DFT results

* epsilon-tantalum nitride in P-62m, spin-orbit: if heavy: Ziman's formula (on r²SCAN's electron-phonon coupling, with PBEsol's spin-orbit correction) temperature coefficient of resistivity (TCR) due to electron-phonon scattering at 300 K 0.438 % per K
* SmAcBe2O5 in Cc: r²SCAN (remark: 4f moments left out) magnetic moment per atom 0.0 μ_B/atom
* bismuth iron chromium oxide in P2_1: r²SCAN heat of formation -1.6 eV/atom
* HfZr7O16 in I-4m2: r²SCAN heat of formation -3.7 eV/atom